First-principles data

According to HSE06 on r2SCAN geometries, an O atom (bonded to 1 In, 1 Ga and 2 Zn; 3.71 Å from the defect) at interstitial H (charge -1; as H on metal; nearest metals Zn at 1.7 Å, In at 2.0 Å, Ga at 2.4 Å, Zn at 3.0 Å and Ga at 3.1 Å) in a-InGaZnO4 obtained at a quenching rate of 3 K ps⁻¹ (remark: such values missed their lab check; a learned potential made the glass; usually not the lowest form at this charge) has a quadrupole coupling C_Q of ¹⁷O of -4.14 MHz.
At the transition-state theory on optB88-vdW//r2SCAN+rVV10 level, the reaction O-[C6H15Si]* + Hf(NMe2)4 → O-Hf(NMe2)3* + [C6H15Si]NMe2 (Hf(NMe2)4 = tetrakis(dimethylamido)hafnium) at a full inhibitor layer of butyl(dimethylamino)dimethylsilane (bound by SiMe2(nBu)(NMe2) + H* → SiC6H15* + C2H7N; 2.1 per nm²) on a-SiO2 slab with 4.1 surface OH per nm² (1.45 nm² supercell, gas pressure 10 Pa) (remark: not checked against measurements; from a constrained structure, not a true saddle; one patch of a glass that a learned potential made; the separated products may be too high; the slab has a lower form; the true top may be higher; with estimated vibrations) shows a log10 of the net rate per site in s⁻¹, ignoring competing reactions (150 °C) of -16.7, a log10 of the net rate per site in s⁻¹, ignoring competing reactions (250 °C) of -14.5 and a log10 of the net rate per site in s⁻¹, ignoring competing reactions (350 °C) of -13.0.
According to transition-state theory on rev-vdW-DF2//r2SCAN+rVV10, the reaction Si(nBu)(OH)3 → C4H11O3Si* + H* (by O-H scission; Si(nBu)(OH)3 = butyltrihydroxysilane) on a-HfO2 slab with 6.7 surface OH per nm² (1.19 nm² supercell, gas pressure 10 Pa) (remark: this method missed its lab check on sticking probabilities; one patch of a glass that a learned potential made; other bonds change too; the product can fall back, so it assumes a further step that takes 1 s; the product is barely a minimum) has a log10 of the net rate per site in s⁻¹, ignoring competing reactions (150 °C) of -2.5, a log10 of the net rate per site in s⁻¹, ignoring competing reactions (250 °C) of -3.3, a log10 of the net rate per site in s⁻¹, ignoring competing reactions (350 °C) of -5.4 and a log10 of the net rate per site in s⁻¹, ignoring competing reactions (450 °C) of -6.9.
At the rev-vdW-DF2 level, the formation of CH3C(C)CH* and CH3CC* from CH3C(C)CHC(C)CH3* on ruthenium (0001) precovered with CN at an areal density of 2.0 × 10¹⁴ cm⁻² (periodic surface cell of 1.02 square nanometres) shows a C-C distance in the transition state (breaking bond) of 2.08 Å, a magnitude of the transition state's imaginary frequency (rigid slab) of 369 cm-1, a net Bader charge on the adsorbate in the transition state of -1.05 e and a zero-point correction to the forward barrier of -0.10 eV.